## gaseous Co(iPrCp)2
r2SCAN-D4//PBE0-D3(BJ) results
remark: a ground state's spin is unsure
energy of the quartet relative to the doublet: 62.9 kJ/mol

## gaseous RuOF
ωB97M-V//PBE0-D3(BJ) results
remark: a ground state's spin is unsure
energy of the quartet relative to the doublet: 32.2 kJ/mol

## gaseous Co(MeCp)2
ωB97M-V//PBE0-D3(BJ) results
remark: a ground state's spin is unsure
energy of the quartet relative to the doublet: 18.7 kJ/mol

## gaseous Zr(NMe2)
PBE0-D3(BJ) results
remark: a ground state's spin is unsure
energy of the quartet relative to the doublet: -1.0 kJ/mol